First-principles data

PBE0@PBE predicts that cinnabar CdTe in P3221 (on the lattice of HgTe) has a calculated E_gap of 1.5 eV. Measurements on unstrained CdTe (phase not stated) find a band gap of 1.5 eV (unstressed).

PBE+D3(BJ) predicts that SnPt2S6 in P-3m1 (+2% biaxial strain in the (0001) plane) has a unit-cell parameter a of 3.673 angstrom, a unit-cell parameter c of 14.86 angstrom, a mass density of 6.704 g cm⁻³, a mean nearest-neighbour distance of 2.471 angstrom, a min. Sn–1NN distance of 2.584 angstrom and a maximum first-shell Sn–neighbour separation r_max of 2.584 angstrom.

DFT (PBE) gives zirconium niobium silicide (ZrNbSi2) in Pmmm a density of states N(E) averaged over approximately EF ± 0.2 eV of 0.563 states/eV per atom and a mean carrier speed at the Fermi energy of 5.219 10⁵ m/s.

DFT (PBE) gives ordered Ta0.5Nb0.5N in Pmm2 a θD from the mean sound velocity of 659.8 K.